Calculated properties

Crystal  Case  Functional  Remark  Result
slab model of the orthorhombic Pca21 Hf0.5Zr0.5O2 (100) surface (free-standing, 7 cation layers)  polar axis c, Hf and Zr in alternate planes, bare  HSE06 on r2SCAN+rVV10 geometries  not checked against measurements; the k-mesh can miss a band edge  IE (positive polar face) 8.06 eV; IE of the P⁻ face 8.31 eV; E_vac − E_CBM at the positive polar face 3.12 eV; electron affinity of the negative polar surface 3.37 eV; calculated energy gap (counting any surface states) 4.94 eV
slab model of the orthorhombic Pbcn HfO2 (110) surface (free-standing, 3 cation layers)  indexed on a 4.9 × 5.7 × 5.2 Å cell, bare  HSE06 on r2SCAN+rVV10 geometries  not checked against measurements; the k-mesh can miss a band edge  E_vac − E_VBM averaged over both surfaces 7.54 eV; EA (average of both surfaces) 1.66 eV; calculated energy gap (counting any surface states) 5.88 eV
a free-standing (-111) film of 3 cation layers cut from monoclinic (P21/c) ZrO2  bare  one-shot HSE06 on r2SCAN+rVV10 orbitals and geometries  this method missed its lab check; the k-mesh can miss a band edge  mean bulk-based ionization potential (IP) of the top and bottom surfaces 7.88 eV